DFT results

Q: What does HISS give for the (110) facet of monoclinic AgP3O8 (C2/m, monoclinic) (8.2 Å film)?
A: The ionization potential (IP) is 8.17 eV.

Q: What does HSE give for the (001) facet of orthorhombic Y2GeSb (Cmcm, orthorhombic) (8.2 Å film)?
A: The mean density of states in a window of roughly ±0.2 eV centred on EF is 0.262 states/eV per atom.